{"formula": "WMo2AlN4", "sg": "Cm", "case": "(010) surface, 6.2 Å film", "xc": "DFT (PBE)", "surface formation energy [J/m^2]": 1.10}
{"formula": "ordered AlP0.25As0.75", "sg": "#25", "case": "neutral Al vacancy (VAl) (next to 4 As), in-plane strain: -2.4% biaxial, plane: (001), cell size: 32 atoms, μi = μi(pure element)", "xc": "DFT-LDA", "remark": "doubtful: it includes the strain energy of another functional's geometry", "defect formation enthalpy ΔHf [eV]": 4.01}